DFT results

Formula & Space group & Case & Theory & Remark & Axial nickel-61 hyperfine coupling constant b (convention A∥ = a + 2b) [MHz] \\
\hline
4H-SiC & - & Ni interstitial, 4H polytype, charge +1, spin 1/2, about Cs symmetry, nucleus: Ni with 4 C at 1.90 to 2.07 Å and 6 Si at 2.22 to 2.37 Å, part of the defect and with the most spin & DD-PBE0 on HSE06 geometries & transition-metal guests' couplings missed their lab check; the orbital term is left out, and may be large & 50.0 \\
beta-Ga$_{2}$O$_{3}$ & - & substitutional Ni impurity at the Ga site, charge -1, spin 1, on the Ga site with 6 O at a mean 2.00 Å, about Cs symmetry, nucleus: Ni with 6 O at 2.01 to 2.14 Å, part of the defect and with the most spin & r2SCAN on HSE06 geometries & transition-metal guests' couplings missed their lab check; the orbital term is left out, and may be large & 3.14 \\
monoclinic HfO2 & P21/c & interstitial Ni, charge -1, spin 1/2, about C1 symmetry, nucleus: Ni with 3 O at 1.94 to 2.14 Å and 5 Hf at 2.56 to 2.71 Å, part of the defect and with the most spin & HSE06 & transition-metal guests' couplings missed their lab check; this charge is never the stable one; the orbital term is left out, and may be large & 50.9 \\
wurtzite GaN & P63mc & Ni on Ga's site, charge 0, spin 3/2, about C3v symmetry, nucleus: Ni with 4 N at 1.94 to 1.95 Å, part of the defect and with the most spin & PBEsol on HSE06 geometries & transition-metal guests' couplings missed their lab check; the orbital term is left out, and may be large & 0.61 \\
wurtzite ZnO & P6$_{3}$mc & substitutional Ni impurity at the Zn site, charge +1, spin 3/2, about C3v symmetry, nucleus: Ni with 4 O at 1.86 to 1.87 Å, part of the defect and with the most spin & HSE06 & transition-metal guests' couplings missed their lab check; the orbital term is left out, and may be large & 1.58 \\
diamond cubic Si & Fd$\bar{3}$m & Ni at a substitutional site, charge -2, spin 1, about C3v symmetry, nucleus: Ni with 4 Si at 2.25 to 2.26 Å, part of the defect and with the most spin & r2SCAN on HSE06 geometries & transition-metal guests' couplings missed their lab check; the orbital term is left out, and may be large & 11.0 \\